First-principles data

crystal, space group, system, functional, remark, result
Ti3Pb2O8, No. 12, Ti_{i}, DFT-HSE06, -, (4+/3+) thermodynamic transition level above the valence band edge 1.92 eV; (4+/3+) thermodynamic transition level below the conduction band edge 0.89 eV
V2O11Se3, No. 14, "neutral Va_{Se}, site 4e at 0.3 0.14 0.46, Se-rich", DFT-r2SCAN, -, ΔM_tot 0.0 μB
Li3Zn2SbO6, C2/m, Zn vacancy, r2SCAN with HSE06 band edges, further charges may be stable, unpaired-electron count n_unp at a net charge of +2 0.00; unpaired-electron count n_unp at a net charge of -1 1; unpaired-electron count n_unp at a net charge of -2 0.00
CuRb2Br3, No. 62, "(100)-oriented surface, Rb-terminated, with Br and Br beneath, from the bulk band edges", DFT-HSE06, -, CBM depth below vacuum 1.02 eV
In3BiS4, No. 9, Ni_{Bi}, r2SCAN+rVV10 with HSE06 band edges, -, zero-phonon transition energy for electron capture by the q = +2 defect 0.85 eV; Franck-Condon shift d_FC for capture of an electron by a center of charge +2 0.35 eV; average phonon energy ⟨ħω⟩ for electron trapping at a defect of charge +2 21 meV; lower-bound Huang-Rhys factor for capture of an electron by the defect with charge +2 16.9; classical energy barrier to non-radiative electron capture by the defect in charge state +2 0.17 eV; photoluminescence peak energy for radiative recombination of a conduction-band electron with the defect in charge state +2 0.49 eV
WSc2O6, No. 136, "Cl_{O}, site 4f at 0.29 0.29 0", r2SCAN with HSE06 band edges, further charges may be stable, zero-phonon line for hole capture in charge state 0 3.20 eV; reorganization energy for hole capture by the q = 0 defect 0.85 eV; average vibrational quantum for hole capture by a center of charge 0 92 meV; lower limit of the Huang-Rhys parameter for hole capture at q = 0 9.2; classical activation energy for non-radiative capture of a hole by the defect with charge 0 1.64 eV; luminescence band maximum for radiative capture of a hole by the defect with charge 0 2.36 eV
CaH2P2O7, No. 15, "v_{O}, site 8f at 0.09 0.24 0.6, in the growth that favours it most", r2SCAN with HSE06 band edges, further charges may be stable, defect formation enthalpy with the Fermi energy at midgap 2.42 eV
MgSnP2, I-42d, interstitial P, r2SCAN with HSE06 band edges, further charges may be stable, (3+/1+) thermodynamic transition level above the valence band edge 0.17 eV; (3+/1+) thermodynamic transition level below the conduction band edge 1.92 eV; (1+/0) thermodynamic transition level above the valence band edge 0.74 eV; (1+/0) thermodynamic transition level below the conduction band edge 1.35 eV; (0/1-) thermodynamic transition level above the valence band edge 1.34 eV; (0/1-) thermodynamic transition level below the conduction band edge 0.75 eV
V3Ge0.75Ga0.25, No. 223, statistically disordered mixed crystal, DFT-r2SCAN, -, average V–Ge bond length 2.66 angstrom; average V–Ga bond length 2.67 angstrom
C3H6N7NaO2, C2/c, "(11-2) surface, ending in half a plane of Na2H6 over CH2NO2", r2SCAN+rVV10, -, energy of occupied surface states above the valence band maximum 0.11 eV; tensile surface stress τ averaged over in-plane directions 0.3 N/m
beta-SnSe, Cmcm, "(111) surface, ending in SnSe over SnSe", r2SCAN+rVV10, -, tensile surface stress τ averaged over in-plane directions -0.5 N/m
anatase TiO2, No. 141, Mg_{Ti}-F_{O}, DFT-r2SCAN, -, metastable (0/1-) thermodynamic transition level above the valence band edge 0.17 eV
Nb4SrO6, No. 123, "neutral v_{Sr}, Sr-rich", DFT-r2SCAN, -, defect formation energy 2.93 eV
IrO3, No. 182, "(10-10)-oriented surface, terminated by half a layer of O, with IrO2 beneath", DFT-r2SCAN, -, displacement of surface oxygen atoms away from the middle of the slab 0.31 angstrom
V3NbO10, No. 115, "(102)-oriented surface, terminated by 2 O (out of NbO3), with V (out of VO), O, VO (out of VO3) and 2 O beneath, from the bulk band edges", DFT-HSE06, -, CBM depth below vacuum 5.48 eV
defect chalcopyrite Al2ZnSe4, -, "(110)-oriented surface, terminated by half a layer of AlSe2, with ZnAlSe2 beneath, from the bulk band edges", DFT-r2SCAN, -, CBM depth below vacuum 4.01 eV